compound; symmetry; system; method; remark; result
I-covered Ir(100) at a coverage of 6.8 I atoms/nm², starting from the clean surface; -; 1.18 nm² cell; rev-vdW-DF2//r2SCAN+rVV10; r2SCAN+rVV10 missed its lab check on level shifts; "work function Φ 4.62 eV; ΔΦ relative to the unmodified surface -1.18 eV"
gaseous Pd(C7H5O2)2 (C7H5O2 has SMILES O=c1cccccc1[O-]); -; from the crystal with space group P21/c, 4 formula units per primitive cell; r2SCAN on an unrelaxed geometry taken from a crystal; -; energy of S = 1 above S = 0 191 kJ mol⁻¹
glassy Zn₂SiO₄; -; reaction Si-O + NH3 → Si-NH2 + H-O of one molecule with one Si-O bond, at one 1.61 Å bond picked as typical, with the attacked Si bonded to 4 O, and the leaving O to 1 Si and 2 Zn at angles of 108° and 143° to the bond; r2SCAN+rVV10; "barely checked against measurements; a learned potential made the glass; other bonds change too; probably about 0.2 eV too low, to judge by coupled cluster on molecules; the search is unsure in glasses with a metal; the attacked bond doesn't fully break"; ETS (vs. free gas + empty glass) 1.86 eV
gallium oxide; R-3c, #167; corundum-type structure, in tension along [2-1-10], other stresses relaxed; r2SCAN meta-GGA; -; "stiffness of the softest long-wavelength acoustic mode at a tensile strain of 7.5% 32.6 GPa; stiffness of the softest long-wavelength acoustic mode at a tensile strain of 10% 10.5 GPa"